Simulation summary

With rev-vdW-DF2, we obtain for a 5-layer stack of H-MoTe2 in AbA CaC AbA BcB CaC stacking (stacking listed bottom to top, anions in uppercase) (remark: not checked against measurements; sensitive to the choice of valence shells) an interlayer spacing between layers 1 and 2 from the bottom (nearest atomic planes) of 3.442 Å, an interlayer spacing between layers 2 and 3 from the bottom (nearest atomic planes) of 3.443 Å, an interlayer spacing between layers 3 and 4 from the bottom (nearest atomic planes) of 3.439 Å and an interlayer spacing between layers 4 and 5 from the bottom (nearest atomic planes) of 3.439 Å.